First-principles data

When wurtzite-type ZnO with magnesium substituted on 33.3% of the cation sites ((0001) film at -3% biaxial strain, one quasi-random Zn32Mg16O48 cell) is calculated with HSE06 on r2SCAN+rVV10 geometries (remark: this method missed its lab check), the computed energy gap (counting any defect levels) is 3.31 eV.
We ran r2SCAN+rVV10 on polar orthorhombic (Pca21) ZrO2 with Sc on 3.12% of the cation sites and V on 3.12% of the cation sites (stress-free, one quasi-random Zr30ScVO64 cell) (remark: not checked against measurements) and found that its computed energy gap (counting any defect levels) is 2.03 eV.
We ran HSE06 on r2SCAN+rVV10 geometries on zincblende Ga0.75Sc0.25N with 16.7% Y cation substitution (stress-free, one quasi-random Ga28Sc12Y8N48 cell) (remark: this method missed its lab check) and found that its computed energy gap (counting any defect levels) is 3.29 eV.
We ran DFT-PBEsol on gallium-doped tetragonal Hf0.5Zr0.5O2 (space group P42/nmc) with Ga on 6.25% of its cation sites and compensating vacancies on 1.56% of its O sites (clamped to the polar phase's (111) plane at -2% biaxial strain, in its own lowest orientation, one quasi-random Hf15Zr15Ga2O63 cell) (remark: not checked against measurements; the tetragonal cell is distorted, and is tetragonal only on average) and found that its computed energy gap (counting any defect levels) is 3.90 eV.
We ran DFT-PBEsol on a rutile cell of 8 TiO2 formula units with substitution of 1 In for Ti and 1 F for O (lowest arrangement found, stress-free, space group Cm) (remark: not checked against measurements) and found that its computed energy gap is 2.12 eV.
When HfO2 (polar orthorhombic Pca2₁) doped with Mg on 3.12% of the cation sublattice and charge-balanced by vacancies on 1.56% of O sites ((001) film at -3% biaxial strain, one quasi-random Hf31MgO63 cell) is calculated with r2SCAN+rVV10 (remark: not checked against measurements), the computed energy gap (counting any defect levels) is 4.20 eV.
When monoclinic (P21/c) ZrO2 with N on 3.12% of the anion sites and compensating vacancies on 1.56% of the O sites (clamped to the polar phase's (001) plane at 0% biaxial strain, in its own lowest orientation, Zr32O61N2 cell) is calculated with DFT-r2SCAN (remark: not checked against measurements), the computed energy gap (counting any defect levels) is 3.84 eV.
We ran DFT-PBEsol on Ba-doped m-ZrO2 (P21/c), 3.12 cat% Ba, with 1.56% compensating O vacancies (stress-free, one quasi-random Zr31BaO63 cell) (remark: not checked against measurements) and found that its computed energy gap (counting any defect levels) is 3.61 eV.
We ran HSE06 on r2SCAN+rVV10 geometries on ZrO2 (polar orthorhombic Pca2₁) doped with Sc on 6.25% of the cation sublattice and charge-balanced by vacancies on 1.56% of O sites ((111) film at +3% biaxial strain, one quasi-random Zr30Sc2O63 cell) (remark: not checked against measurements; the polar phase is strongly distorted) and found that its computed energy gap (counting any defect levels) is 5.07 eV.
When wurtzite AlN with Zn on 16.7% of the cation sites and Hf on 16.7% of the cation sites ((0001) film at +3% biaxial strain, one quasi-random Al32Zn8Hf8N48 cell) is calculated with HSE06 on r2SCAN+rVV10 geometries (remark: this method missed its lab check), the computed energy gap (counting any defect levels) is 3.20 eV.
When Al/Ce co-doped HfO2 (12.5/6.25 cat.%, antipolar o-phase, Pbca) with 3.12% of its O sites vacant for charge balance (stress-free, one quasi-random Hf26Al4Ce2O62 cell) is calculated with r2SCAN+rVV10 (remark: not checked against measurements), the computed energy gap (counting any defect levels) is 1.86 eV.
When wurtzite AlN with Y on 16.7% of the cation sites ((0001) film at +1% biaxial strain, one quasi-random Al40Y8N48 cell, lowest unconstrained path found for polarization reversal in 48 formula units) is calculated with HSE06 on r2SCAN+rVV10 geometries, the computed energy gap (at the transition state) is 4.07 eV.
We ran r2SCAN+rVV10 on wurtzite AlN with Hf on 4.17% of the cation sites and C on 4.17% of the anion sites (stress-free, one quasi-random Al46Hf2C2N46 cell) (remark: the same calculation in HSE06 missed its lab check) and found that its computed energy gap (counting any defect levels) is 4.03 eV.
We ran r2SCAN+rVV10 on ZrO2 (polar orthorhombic Pca2₁) doped with Y on 6.25% of the cation sublattice and charge-balanced by vacancies on 1.56% of O sites ((111) film at -3% biaxial strain, one quasi-random Zr30Y2O63 cell) (remark: not checked against measurements) and found that its computed energy gap (counting any defect levels) is 3.70 eV.
We ran HSE06 on r2SCAN+rVV10 geometries on tetragonal (P42/nmc) ZrO2 doped with Y on 6.25% of the cation sites, with compensating vacancies on 1.56% and uncompensated vacancies on 3.12% of the O sites (stress-free, one quasi-random Zr30Y2O61 cell) (remark: not checked against measurements) and found that its computed energy gap (counting any defect levels) is 1.97 eV.
We ran r2SCAN+rVV10 on wz-GaN:Zn,Zr with 8.33% Zn and 8.33% Zr as percentages of all cation sites ((0001) film at -2% biaxial strain, one quasi-random Ga40Zn4Zr4N48 cell) (remark: the same calculation in HSE06 missed its lab check) and found that its computed energy gap (counting any defect levels) is 2.06 eV.
When wz-ZnO:Na,Ga with 25% Na and 25% Ga as percentages of all cation sites (stress-free, one quasi-random Zn24Na12Ga12O48 cell) is calculated with DFT-r2SCAN (remark: the same calculation in HSE06 missed its lab check), the computed energy gap (counting any defect levels) is 0.58 eV.
When rhombohedral perovskite AlBiO3 is calculated with HSE06 on r2SCAN+rVV10 geometries, the computed energy gap is 4.03 eV.
When an anatase TiO2 supercell of 8 formula units with 4 Al and 4 Ta substituting for Ti (lowest arrangement found, stress-free, space group P2/c) is calculated with DD-PBE0 on r2SCAN+rVV10 geometries (remark: not checked against measurements), the computed energy gap is 6.28 eV.
We ran DFT (LDA) on w-GaN with Zn at 18.8% of the metal sites and charge-balancing vacancies at 6.25% of the N sites (stress-free, one quasi-random Ga39Zn9N45 cell) (remark: the same calculation in HSE06 missed its lab check) and found that its computed energy gap (counting any defect levels) is 0.58 eV.
When GaN, layered hexagonal structure, planar layers (constrained) (clamped to the wurtzite phase's (0001) plane at -1% biaxial strain) is calculated with DFT-PBEsol (remark: the same calculation in HSE06 missed its lab check), the computed energy gap is 2.17 eV.
We ran HSE06 on r2SCAN+rVV10 geometries on non-polar orthorhombic HfO2 (space group Pbcn) doped with 12.5 cat.% Fe and charge-balanced by oxygen vacancies on 3.12% of oxygen sites (stress-free, one quasi-random Hf28Fe4O62 cell) (remark: not checked against measurements) and found that its computed energy gap (counting any defect levels) is 3.84 eV.
When zincblende GaN with 33.3% Er cation substitution (stress-free, one quasi-random Ga32Er16N48 cell) is calculated with HSE06 on r2SCAN+rVV10 geometries (remark: this method missed its lab check; 4f levels left out), the computed energy gap (counting any defect levels) is 3.03 eV.
When wurtzite-type GaN with erbium substituted on 16.7% of the cation sites (stress-free, one quasi-random Ga40Er8N48 cell) is calculated with DFT (LDA) (remark: the same calculation in HSE06 missed its lab check; 4f levels left out), the computed energy gap (counting any defect levels) is 2.13 eV.
We ran DFT (LDA) on zinc blende GaN with Ca on 25% of the cation sites and Ta on 12.5% of the cation sites (stress-free, one quasi-random Ga30Ca12Ta6N48 cell) (remark: the same calculation in HSE06 missed its lab check) and found that its computed energy gap (counting any defect levels) is 1.17 eV.
When polar orthorhombic (Pca21) HfO2 ((001) film at 0% biaxial strain, uniform polarization reversal with oxygen crossing the cation planes, through Pbcm) is calculated with HSE06 on r2SCAN+rVV10 geometries, the computed energy gap (at the transition state) is 5.97 eV.
When erbium-doped tetragonal HfO2 (space group P42/nmc) with Er on 18.8% of its cation sites and compensating vacancies on 4.69% of its O sites (stress-free, one quasi-random Hf26Er6O61 cell) is calculated with HSE06 on r2SCAN+rVV10 geometries (remark: not checked against measurements; the tetragonal cell is distorted, and is tetragonal only on average; nearer to cubic than to tetragonal; 4f levels left out), the computed energy gap (counting any defect levels) is 5.87 eV.
We ran HSE06 on r2SCAN+rVV10 geometries on parallel-stacked bilayer PtSe2 (AbC AbC) (sites lettered from the bottom, anions in capitals) (remark: not checked against measurements) and found that its computed energy gap is 1.07 eV.
We ran HSE06 on r2SCAN+rVV10 geometries on AlN with dual cation substitution by Zn (8.33%) and Zr (8.33%) in the layered-hexagonal (h-BN-type) phase, layers held planar (stress-free, one quasi-random Al40Zn4Zr4N48 cell) (remark: this method missed its lab check) and found that its computed energy gap (counting any defect levels) is 3.17 eV.
We ran DFT-PBEsol on a (001) rs-SrO/rs-BaO SL (1 and 1 cation planes in turn, stress-free, space group P4mm) (remark: not checked against measurements) and found that its computed energy gap is 2.24 eV.
We ran HSE06 on r2SCAN+rVV10 geometries on Gd-doped m-HfO2 (P21/c), 6.25 cat% Gd, with 1.56% compensating O vacancies (clamped to the polar phase's (111) plane at +3% biaxial strain, in its own lowest orientation, one quasi-random Hf30Gd2O63 cell) (remark: not checked against measurements; 4f levels left out) and found that its computed energy gap (counting any defect levels) is 5.46 eV.
When ZB Al0.83Sc0.17N with O at 12.5% of the anion sites and charge-balancing vacancies at 4.17% of the cation sites (stress-free, one quasi-random Al38Sc8N42O6 cell) is calculated with HSE06 on r2SCAN+rVV10 geometries (remark: this method missed its lab check), the computed energy gap (counting any defect levels) is 4.00 eV.